Computed values

crystal; system; theory; remark; result
zinc-blende GaAs; nearest-neighbor Te_As–V_Ga pair, charge -1, spin 1/2, about Cs symmetry, nucleus: As with 4 Ga at 2.45 to 2.47 Å, 4.05 Å from the atom with the most spin; HSE06; "sensitive to the k-mesh; the isotropic part lacks core polarization; in a test radical the isotropic part was over 25% off the all-electron value"; "principal ⁷⁵As hyperfine value (smallest in size) 2.69 MHz; principal ⁷⁵As hyperfine value (middle in size) 3.26 MHz; principal ⁷⁵As hyperfine value (largest in size) 48.9 MHz"
amorphous In-Ga-O with In:Ga = 2:1; "Ga atom (bonded to 5 O; 2.47 Å from the defect) at interstitial H (charge +1; as a hydroxyl; nearest metals Ga at 2.2 Å, Ga at 2.5 Å, In at 2.7 Å, In at 2.8 Å and Ga at 2.8 Å)"; r²SCAN; "such values missed their lab check; a learned potential made the glass"; "quadrupole coupling C_Q of ⁷¹Ga 20.4 MHz; field-gradient asymmetry η 0.48"